| Formula | Symmetry | Case | Method | Remark | Result |
|---|---|---|---|---|---|
| Zr6Al2BC | Fm-3m | 1 + 1 superlattice | DFT-LDA | doubtful: the average over energy may be far from the value at the Fermi level itself, and can even change the other way | density of states within about 0.4 eV of the Fermi energy 0.505 states/eV per atom |
| Cr2C | I4/mcm | - | DFT (PBEsol) | - | density of states within about 0.4 eV of the Fermi energy 0.862 states/eV per atom |
| TiNbC | P-3m1 | m/n superlattice, m = 2, n = 2 | HSE06 hybrid DFT | - | density of states within about 0.4 eV of the Fermi energy 0.552 states/eV per atom |
| Sc2Ru3Co | R-3m | - | HSE06 hybrid DFT | doubtful: the cells may be in different spin or electronic states, so their differences needn't come from the stated change | density of states within about 0.4 eV of the Fermi energy 0.466 states/eV per atom; spin polarisation of the electronic states near the Fermi level -21.16 %; largest atomic spin magnetic moment 1.925 μB |
| VZnAl2 | I-4m2 | - | HSE06 hybrid DFT | - | density of states within about 0.4 eV of the Fermi energy 0.358 states/eV per atom |
| Nb2MoRu4Ag | P4/mmm | - | DFT (PBEsol) | - | density of states within about 0.4 eV of the Fermi energy 0.774 states/eV per atom |
| YPtGe2 | Cmcm | - | r²SCAN+rVV10 | - | density of states within about 0.4 eV of the Fermi energy 0.302 states/eV per atom |
| La2NiCuAs2 | P-6m2 | - | r2SCAN meta-GGA | - | density of states within about 0.4 eV of the Fermi energy 0.586 states/eV per atom; G_Hill 50.24 GPa; aggregate Young's modulus Y (VRH) 128.4 GPa; stiffness matrix element C11 179.1 GPa; stiffness matrix element C12 79.80 GPa; stiffness matrix element C13 54.11 GPa |
| Zr4Co4NiPd | Pmmm | m/n superlattice, m = 1, n = 1 | r²SCAN+rVV10 | - | density of states within about 0.4 eV of the Fermi energy 0.973 states/eV per atom |
| TiZrTa2Ge2 | I4mm | - | DFT (PBEsol) | - | density of states within about 0.4 eV of the Fermi energy 0.553 states/eV per atom |
| Hf4In | Immm | - | r2SCAN meta-GGA | - | density of states within about 0.4 eV of the Fermi energy 0.898 states/eV per atom |
| Sc4CoZnGa2 | R-3m | - | r2SCAN meta-GGA | - | density of states within about 0.4 eV of the Fermi energy 0.420 states/eV per atom; spin polarisation of the electronic states near the Fermi level 3.65 %; largest atomic spin magnetic moment 1.580 μB |
| Ag5Sn | Cmmm | - | DFT-LDA | - | density of states within about 0.4 eV of the Fermi energy 0.286 states/eV per atom |
| NbCoNi4 | F-43m | - | DFT (PBEsol) | - | density of states within about 0.4 eV of the Fermi energy 1.052 states/eV per atom; spin polarisation of the electronic states near the Fermi level -42.46 %; largest atomic spin magnetic moment 1.361 μB |
| Nb2AgRuIr2Cu2 | Pmmm | m/n superlattice, m = 1, n = 1 | mBEEF | - | density of states within about 0.4 eV of the Fermi energy 0.585 states/eV per atom |
| LiPdCu6 | P4/nmm | m/n superlattice, m = 2, n = 2 | HSE06 hybrid DFT | - | density of states within about 0.4 eV of the Fermi energy 0.226 states/eV per atom |